{"formula": "Ga2FeLa", "sg": "Cmmm", "xc": "r2SCAN + spin-orbit coupling", "magneto-crystalline anisotropy energy density K_MCA [MJ/m³]": 0.18, "magnetocrystalline anisotropy (MCA) [meV per magnetic atom]": 0.094}
{"formula": "OsCuBaO5", "sg": "C2/c", "case": "189Os Mössbauer spectrum", "xc": "r2SCAN meta-GGA", "quadrupole coupling eQV_zz at the Os site [mm/s]": -6.62, "Os-site Vzz [×10²¹ V/m²]": -9.30, "EFG asymmetry (Os)": 0.90}
{"formula": "C20H18Br4Cl2I2N2O2", "sg": "P-1", "xc": "r2SCAN+rVV10 shifted to the HSE06 gap", "absorption coefficient at 589 nm from direct transitions [per μm]": 6.2}
{"formula": "PdIr4La2Ge3", "sg": "P-4m2", "xc": "r2SCAN meta-GGA", "EFG asymmetry (La)": 0.19}
{"formula": "covellite CuS", "sg": "P63/mmc", "case": "electrons", "xc": "HSE06 + spin-orbit coupling", "Seebeck coefficient (1e+20 cm⁻³ doping, 600 K) [μV/K]": 9}
{"formula": "IrNb14Ti", "sg": "Cmmm", "xc": "r2SCAN meta-GGA", "magnitude of the Ir quadrupole coupling constant [MHz]": 46.6, "highest nuclear quadrupole resonance frequency of iridium [MHz]": 23.7}
{"formula": "MgBaO2", "sg": "Cmcm", "case": "magnesium-on-barium antisite (Mg_Ba), growth conditions giving the lowest defect formation energy", "xc": "r2SCAN with HSE06 band edges", "formation energy E_f of the defect with charge +1 for a Fermi level at the top of the valence band [eV]": 1.55}
{"formula": "chalcopyrite Ga0.5Al0.5P", "case": "interstitial aluminum (Al_i), growth conditions giving the lowest defect formation energy", "xc": "r2SCAN with HSE06 band edges", "formation energy E_f of the defect with charge +1 for a Fermi level at the top of the valence band [eV]": 1.84, "formation energy E_f of the defect with charge 0 for a Fermi level at the top of the valence band [eV]": 4.08}
{"formula": "PdIrNb14", "sg": "Cmmm", "case": "193Ir Mössbauer spectrum", "xc": "r2SCAN meta-GGA", "electric quadrupole splitting at the iridium nucleus [mm/s]": 3.87, "Ir-site Vzz [×10²¹ V/m²]": 24.8, "EFG asymmetry (Ir)": 0.27}
{"formula": "AgBa6P", "sg": "P-31c", "xc": "r2SCAN meta-GGA", "barium 5p occupation number per atom": 6.0, "EF-referenced center of mass of the occupied Ba 5p partial DOS [eV]": -14.61, "silver 4d occupation number per atom": 9.9, "EF-referenced center of mass of the occupied Ag 4d partial DOS [eV]": -4.94, "phosphorus 3p occupation number per atom": 5.0, "EF-referenced center of mass of the occupied P 3p partial DOS [eV]": -2.07}
{"formula": "Ni9ZrSc2", "sg": "P6_3/mmc", "xc": "r2SCAN + spin-orbit coupling", "magneto-crystalline anisotropy energy density K_MCA [MJ/m³]": 0.0042}
{"formula": "IrCrP", "sg": "Pnma", "xc": "r2SCAN meta-GGA", "magnitude of the Ir quadrupole coupling constant [MHz]": 186, "highest nuclear quadrupole resonance frequency of iridium [MHz]": 104}
{"formula": "ZnCoZr4", "sg": "P4/mcc", "xc": "r2SCAN + spin-orbit coupling", "local orbital moment on Co for spin quantisation along the c axis [μ_B]": 0.017}
{"formula": "perovskite SrIrO3", "sg": "Pnma", "xc": "r2SCAN meta-GGA", "Ir-site Vzz [×10²¹ V/m²]": 9.21, "EFG asymmetry (Ir)": 0.36}
{"formula": "IrCuSrO6", "sg": "C2", "case": "193Ir Mössbauer spectrum", "xc": "r2SCAN meta-GGA", "electric quadrupole splitting at the iridium nucleus [mm/s]": 3.70, "Ir-site Vzz [×10²¹ V/m²]": 23.5, "EFG asymmetry (Ir)": 0.33}
{"formula": "TaBiO4", "sg": "Pnna", "case": "interstitial bismuth (Bi_i)", "xc": "r2SCAN with HSE06 band edges", "remark": "further charges may be stable", "transition level ε(5+/4+) measured from the VBM [eV]": 0.89}
{"formula": "HgAgAsS3", "sg": "Cc", "xc": "r2SCAN meta-GGA", "Hg-site Vzz [×10²¹ V/m²]": -36.0, "EFG asymmetry (Hg)": 0.43, "magnitude of the Hg quadrupole coupling constant [MHz]": 337, "highest nuclear quadrupole resonance frequency of mercury [MHz]": 173}
{"formula": "BaNiS2O8", "sg": "C2/m", "case": "temp. 300 K", "xc": "r2SCAN+U", "median mean free path of heat carriers [nm]": 4.4, "median phonon lifetime (heat-carrying modes) [ps]": 2.0}
{"formula": "SnCuCo2Ge", "sg": "Pmma", "xc": "r2SCAN + spin-orbit coupling", "magneto-crystalline anisotropy energy density K_MCA [MJ/m³]": 0.12, "magnetocrystalline anisotropy (MCA) [meV per magnetic atom]": 0.053}
{"formula": "MgIrIn2", "sg": "Cmcm", "case": "193Ir Mössbauer spectrum", "xc": "r2SCAN meta-GGA", "electric quadrupole splitting at the iridium nucleus [mm/s]": 1.28, "Ir-site Vzz [×10²¹ V/m²]": 7.53, "EFG asymmetry (Ir)": 0.81}
{"formula": "Al3PdHf3", "sg": "Cmcm", "xc": "r2SCAN meta-GGA", "average Bader charge of Al [e]": -0.27}
{"formula": "ZrBiCa2O6", "sg": "R3", "xc": "r2SCAN meta-GGA", "magnitude of the Zr quadrupole coupling constant [MHz]": 10.4, "highest nuclear quadrupole resonance frequency of zirconium [MHz]": 3.13}
{"formula": "LiNbO3-type ZnGeO3", "sg": "R3c", "case": "oxygen-site chlorine (Cl_O), growth conditions giving the lowest defect formation energy", "xc": "r2SCAN with HSE06 band edges", "remark": "further charges may be stable", "formation energy (EF = Eg/2) [eV]": 1.97}
{"formula": "Mn4WNb", "sg": "F-43m", "xc": "r2SCAN + spin-orbit coupling", "magneto-crystalline anisotropy energy density K_MCA [MJ/m³]": 9.13, "magnetocrystalline anisotropy (MCA) [meV per magnetic atom]": 1.2}
{"formula": "Ga2VTi3", "sg": "Cmmm", "xc": "r2SCAN meta-GGA", "mean spins by Hirshfeld partitioning (V) [μB]": 1.58}
{"formula": "MoNiP2", "sg": "P63/mmc", "case": "holes", "xc": "r2SCAN + spin-orbit coupling", "remark": "The undoped crystal's own electrons and holes change the coefficient by 10 μV/K or more up to 10²¹ per cm³ at 300 K, up to 10²¹ at 600 K and up to 10²¹ at 900 K, and the second set's often at heavier doping and lower temperature too. Those values, of which some even have their sign reversed, hang on the overlap, and on giving electrons and holes the same relaxation time. r2SCAN can close a real gap. HSE06 gives these bands no gap", "Seebeck coefficient (1e+18 cm⁻³ doping, 600 K) [μV/K]": -3, "Seebeck coefficient (1e+19 cm⁻³ doping, 600 K) [μV/K]": -3, "Seebeck coefficient (1e+20 cm⁻³ doping, 600 K) [μV/K]": -3}
{"formula": "ZnO", "sg": "P3m1", "xc": "r2SCAN + spin-orbit coupling", "remark": "The undoped crystal's own electrons and holes change the coefficient by 10 μV/K or more up to 10¹⁸ per cm³ at 900 K, and the second set's often at heavier doping and lower temperature too. Those values hang on the gap, and on giving electrons and holes the same relaxation time. r2SCAN usually makes a gap too narrow. HSE06 gives these bands a gap of 2.44 eV", "intrinsic a-axis conductivity normalised by the relaxation time τ at 600 K [×10¹⁸ per Ω m s]": 0.00011, "intrinsic c-axis conductivity per unit relaxation time (σc/τ) at T = 600 K [×10¹⁸ per Ω m s]": 0.00010}
{"formula": "AuS2O6F2", "sg": "P-1", "case": "197Au Mössbauer spectrum", "xc": "r2SCAN+rVV10", "electric quadrupole splitting at the gold nucleus [mm/s]": -0.74, "Au-site Vzz [×10²¹ V/m²]": -6.89, "EFG asymmetry (Au)": 0.31}
{"formula": "BiNbO4 (010) [Pnna]/Si3Ge (112) [P-4m2] [diamond structure (110)] interface", "xc": "r2SCAN+rVV10 with HSE06 band edges", "remark": "this method missed its lab check", "conduction band offset ΔEc (positive if lower in the substrate) [eV]": -0.11}
{"formula": "Zn8AuIr2", "sg": "Cmmm", "case": "193Ir Mössbauer spectrum", "xc": "r2SCAN meta-GGA", "electric quadrupole splitting at the iridium nucleus [mm/s]": -1.11, "Ir-site Vzz [×10²¹ V/m²]": -6.55, "EFG asymmetry (Ir)": 0.80}
{"formula": "Ni3La", "sg": "R-3m", "xc": "r2SCAN + spin-orbit coupling", "magneto-crystalline anisotropy energy density K_MCA [MJ/m³]": -0.047, "magnetocrystalline anisotropy (MCA) [meV per magnetic atom]": -0.0066}
{"formula": "AgSr3", "sg": "P4/mmm", "xc": "r2SCAN meta-GGA", "electronic density of states at the Fermi level N(EF) [per eV per atom]": 0.55, "γ_bare [mJ/(mol K²)]": 5.24}